First-principles data

Compound & Space group & System & Method & Electron affinity [eV] \\
\hline
hexagonal F$_{6}$K$_{2}$Si(10$\bar{1}$0) surface & - & top layer half a plane of K, then F, from the bulk band edges & DFT (r2SCAN) & -0.93 \\
AsMg$_{2}$P$_{3}$Sn$_{2}$(11$\bar{1}$) surface & C2 & top layer MgSnAsP, then MgSnP$_{2}$, from the bulk band edges & hybrid DFT (HSE06) & 3.91 \\
monoclinic Ag$_{2}$CO$_{3}$(100) surface & - & top layer 2 O, then 2 Ag, from the bulk band edges & hybrid DFT (HSE06) & 4.30 \\
Li$_{4}$NpO$_{5}$(101) surface & I4/m & top layer O, then Li, O and Np, from the bulk band edges & hybrid DFT (HSE06) & 2.46 \\
C$_{6}$Cs$_{2}$N$_{9}$Na(21$\bar{3}$0) surface & P6$_{3}$/m & top layer half a plane of N, then C, CN (out of CN$_{2}$), N, NaN$_{0.5}$ (out of NaN), N, C, CN (out of CN$_{2}$), Cs, 1.5 N (out of 2 N) and C, from the bulk band edges & hybrid DFT (HSE06) & 1.39 \\
C16H15CdClN2O2S & P-1 & (10-1) surface, ending in H over H (out of CH2), S, C, half a plane of C, H, CH (out of CH2), CH and C, from the bulk band edges & r²SCAN+rVV10 & 3.70 \\
PdGeF6 & R-3 & (10-11) surface, ending in half a plane of Pd over F, from the bulk band edges & DFT (r2SCAN) & 6.87 \\
F$_{3}$In$_{2}$(110) surface & C2/m & top layer F, then In, from the bulk band edges & DFT (r2SCAN) & 3.68 \\
Ba$_{2}$CaS$_{4}$Sn(10$\bar{1}$) surface & P2/m & top layer BaCaS$_{2}$, then S, from the bulk band edges & hybrid DFT (HSE06) & 1.63 \\
AlBiF$_{6}$(11$\bar{2}$0) surface & R$\bar{3}$ & top layer F, then 2 F, from the bulk band edges & hybrid DFT (HSE06) & 2.75 \\
BaF$_{4}$Mg(001) surface & Cmcm & top layer half a plane of F, then BaMgF, from the bulk band edges & DFT (r2SCAN) & 0.49 \\
BBaO$_{5}$P(11$\bar{2}$0) surface & P3$_{2}$21 & top layer 2 O, then 2 O, Ba$_{2}$P$_{2}$, 2 O, B, O, 2 O and 2 O, from the bulk band edges & DFT (r2SCAN) & 0.75 \\
AlBiS$_{3}$(001) surface & P2$_{1}$/c & top layer S, then Al, from the bulk band edges & hybrid DFT (HSE06) & 3.58 \\
O$_{7}$Sc$_{3}$W(110) surface & C222$_{1}$ & top layer half a plane of O, then 2 O and 2 Sc, from the bulk band edges & hybrid DFT (HSE06) & 3.58 \\
Mn3(AsO4)2 & P21/c & (011) surface, ending in half a plane of O over Mn, half a plane of O and As, from the bulk band edges & r²SCAN+U & 4.27 \\
Ag$_{2}$BeS$_{4}$Si(001) surface & I$\bar{4}$ & top layer half a plane of AgBe, then 2 S, from the bulk band edges & hybrid DFT (HSE06) & 3.55 \\
B$_{2}$CaO$_{8}$Si$_{2}$(100) surface & P$\bar{1}$ & top layer O, then SiO, from the bulk band edges & DFT (r2SCAN) & 1.37 \\
monoclinic C14H8AgN5(110) surface & C2/c & Ag termination above N, H and N, from the bulk band edges & r²SCAN+rVV10 & 3.66 \\
Ba$_{5}$CrN$_{5}$(110) surface & C2/m & top layer N, then Ba and Ba, from the bulk band edges & r²SCAN+rVV10 & 2.09 \\
As$_{3}$SbTe$_{6}$(10$\bar{2}$) surface & P2$_{1}$/m & top layer Te, then SbTe, from the bulk band edges & r²SCAN+rVV10 & 4.32 \\
Zn3BeO4 & Pmn21 & (110) surface, ending in BeO over ZnO, from the bulk band edges & hybrid DFT (HSE06) & 3.93 \\
K4CdCl6 & R-3c & (10-11) surface, ending in Cl over 2 K, from the bulk band edges & hybrid DFT (HSE06) & 1.28 \\
O$_{3}$RuSr(110) surface & Cm & top layer Sr, then O and Sr, from the bulk band edges & DFT (r2SCAN) & 2.64 \\
CaHfO$_{7}$Si$_{2}$(001) surface & C2 & top layer half a plane of O, then Si, from the bulk band edges & DFT (r2SCAN) & 4.75 \\